{"compound": "Au2RuSe3", "space_group": "P2_1", "method": "r²SCAN+rVV10", "cell volume per atom [A^3/atom]": 21}
{"compound": "Ga3S7", "space_group": "P-1", "method": "r²SCAN+rVV10", "net magnetic moment μ [μB per atom]": 0.0}
{"compound": "Al6LiMnRh4", "space_group": "P-3m1", "system": "double counting: fixed, bands: pbesol, kelvin: 600", "method": "PBEsol+DMFT at 600 K with a fixed double counting", "percentage of magnetic-ion-derived states at the poorer edge of the DMFT gap Eg, reported as 0 if Eg is zero or set by a wide band [%]": 0.00}
{"compound": "Ni5Fe6TiO16", "space_group": "P2/m", "method": "r²SCAN+U", "elastic shear modulus [GPa]": 74, "E-modulus [GPa]": 197}